Relaxed structures from a DFT study of Hg on Si's site in SiC (P63mc); 4H polytype, on the Si site with 4 C at 1.89 to 1.90 Å

They can include metastable forms, forms that only their symmetry keeps from distorting, and reference structures, such as a clean host or a free molecule. Many lattices were held, and may come from another functional. Learned potentials proposed many of the starting structures, and made any amorphous part.

A supercell with the defect (80 C, 1 Hg and 79 Si atoms, charge -2), relaxed in r2SCAN:
160
Lattice="-6.1558 10.6622 0 7.6948 -2.6655 -10.0772 -12.3116 -5.3311 0" pbc="T T T"
Si -6.154 -5.33 -10.076
Si -7.694 -2.666 -10.076
Si -4.611 2.668 -10.04
Si -1.544 2.67 -10.038
Si -3.076 5.323 -10.039
C -6.158 -5.329 -8.191
C -3.075 -5.332 -8.193
C -7.695 -2.667 -8.189
C -4.615 -2.661 -8.192
C -1.538 -2.664 -8.191
C 1.539 -2.663 -8.186
C 4.614 -2.667 -8.195
C -9.236 0 -8.188
C -6.166 0.001 -8.199
C -3.074 0.009 -8.201
C 0.001 0.001 -8.186
C 3.071 0.003 -8.198
C -10.776 2.666 -8.19
C -7.699 2.658 -8.198
C 1.542 2.664 -8.184
C -6.148 5.333 -8.201
C -0.001 5.332 -8.188
C -4.642 2.651 -8.147
C -1.512 2.654 -8.143
C -3.076 5.358 -8.145
Si -4.617 -6.218 -7.552
Si -6.154 -3.552 -7.551
Si -3.077 -3.553 -7.553
Si -0.001 -3.557 -7.56
Si -7.695 -0.89 -7.557
Si -4.617 -0.871 -7.574
Si -1.543 -0.885 -7.559
Si 1.534 -0.889 -7.558
Si 4.605 -0.893 -7.572
Si -9.237 1.779 -7.557
Si -3.078 1.782 -7.55
Si 3.079 1.776 -7.556
Si -7.682 4.435 -7.574
Si -4.614 4.441 -7.551
Si 1.536 4.443 -7.557
Si -0.004 7.109 -7.557
Si -6.167 1.771 -7.542
Si 0.008 1.773 -7.536
Si -1.54 4.443 -7.547
Si -3.08 7.116 -7.539
C -7.723 -6.232 -5.705
C -9.234 -3.556 -5.662
C -6.156 -3.553 -5.666
C -3.078 -3.552 -5.668
C -10.773 -0.888 -5.66
C -7.696 -0.889 -5.663
C -4.618 -0.858 -5.706
C -1.544 -0.886 -5.664
C 1.528 -0.89 -5.664
C -12.316 1.78 -5.662
C -9.237 1.778 -5.663
C -6.165 1.774 -5.654
C -3.074 1.784 -5.656
C -10.774 4.444 -5.666
C -7.671 4.429 -5.706
C -4.613 4.442 -5.657
C -1.534 4.447 -5.652
C -6.159 7.106 -5.664
C 0.008 1.774 -5.644
C -3.085 7.113 -5.649
Si -6.185 -5.346 -5.043
Si -10.767 -2.667 -5.031
Si -7.687 -2.67 -5.032
Si -1.548 -2.669 -5.034
Si -4.615 -2.633 -5.044
Si -12.309 0.006 -5.033
Si -9.231 0.002 -5.035
Si -6.154 0.002 -5.034
Si -3.083 0.007 -5.037
Si -0.007 -0.003 -5.031
Si 3.071 -0.006 -5.038
Si -10.774 2.676 -5.032
Si -7.693 2.669 -5.034
Si -4.619 2.664 -5.038
Si -1.535 2.67 -5.033
Si -9.206 5.319 -5.043
Si -6.153 5.325 -5.037
Si -3.078 5.332 -5.034
Si -4.624 7.996 -5.033
Si -1.547 8 -5.033
C -4.611 -2.396 -3.251
C -8.997 5.203 -3.251
C -9.287 -5.332 -3.151
C -12.555 5.191 -3.25
C -10.773 -2.664 -3.144
C -7.694 -2.669 -3.148
C -12.303 0.004 -3.146
C -9.234 -0.001 -3.148
C -6.175 0.024 -3.147
C -3.057 0.042 -3.148
C -0.017 0 -3.144
C -13.875 2.623 -3.147
C -7.681 2.638 -3.147
C -10.773 2.671 -3.148
C -4.614 2.664 -3.149
C -1.528 2.68 -3.145
C -6.108 5.332 -3.149
C -3.068 5.318 -3.146
C -7.697 7.996 -3.15
C -4.625 7.994 -3.147
Si -7.718 -4.468 -2.534
Si -10.793 -4.447 -2.52
Si -12.304 -1.768 -2.518
Si -9.224 -1.781 -2.52
Si -6.139 -1.756 -2.534
Si -3.087 -1.75 -2.535
Si -13.854 0.873 -2.52
Si -10.767 0.9 -2.521
Si -7.69 0.891 -2.521
Si -4.619 0.887 -2.526
Si -1.539 0.905 -2.519
Si -12.342 3.549 -2.532
Si -3.077 3.55 -2.52
Si -15.397 3.55 -2.526
Si -9.204 3.559 -2.534
Si -6.155 3.554 -2.526
Hg -10.778 6.216 -2.518
Si -7.674 6.198 -2.534
Si -4.6 6.214 -2.521
Si -6.168 8.88 -2.519
C -10.777 -4.443 -0.624
C -12.309 -1.775 -0.623
C -9.231 -1.777 -0.625
C -6.147 -1.777 -0.627
C -13.85 0.885 -0.623
C -10.77 0.892 -0.625
C -7.693 0.889 -0.621
C -4.618 0.889 -0.626
C -1.539 0.892 -0.622
C -15.394 3.551 -0.631
C -12.316 3.557 -0.627
C -9.227 3.561 -0.627
C -6.156 3.555 -0.627
C -3.078 3.553 -0.624
C -13.851 6.213 -0.627
C -7.694 6.216 -0.624
C -4.613 6.218 -0.621
C -9.237 8.886 -0.627
C -6.158 8.884 -0.622
C -10.772 6.218 -0.334
Si -10.769 -2.666 -0.001
Si -7.681 -2.67 -0.015
Si -12.308 0.004 0
Si -9.232 0.002 -0.002
Si -6.155 -0.007 -0.003
Si -3.081 -0.008 -0.006
Si -0.003 -0.001 0
Si -13.85 2.67 -0.008
Si -10.77 2.681 -0.015
Si -7.7 2.67 -0.003
Si -4.622 2.665 -0.006
Si -15.385 5.329 -0.008
Si -6.162 5.332 -0.002
Si -7.705 7.991 -0.009
Si -4.618 7.997 -0.002
